| formula | theory | TS bond distance of the cleaving C–C bond [angstrom] | ν‡ (magnitude of the imaginary frequency, fixed slab) [cm-1] | net charge on the adsorbate at the saddle point (Bader partitioning) [e] | ΔE$_{ZPE}$‡ for the forward reaction [eV] |
|---|---|---|---|---|---|
| CH$_{2}$CCH(a) → CH$_{2}$C(a) + CH(a), RhAl(110), Al/Rh termination | rev-vdW-DF2 | 2.09 | 181 | -1.23 | -0.08 |
| CCHCCHCO(ads) → CHCCHC(ads) + CO(ads) on Ru(0001) | rev-vdW-DF2 | 1.57 | 150 | -1.03 | -0.04 |